DFT results

Q: What does r2SCAN+rVV10 give for a surface Ga atom (bonded to 4 O; level with the adsorbate-free surface's top heavy atom; one of 2 alike) beside intact adsorbed HCOOH on β-Ga2O3 (010) surface without adsorbates (surface coverage 0.73 nm⁻²) (remark: the surface is metastable, as it has a lower form; at best metastable, as a reacted form is lower; a bond of the surface opens)?
A: The Ga-O bond length (min) is 1.76 Å and the length of the longest gallium–oxygen bond is 1.94 Å.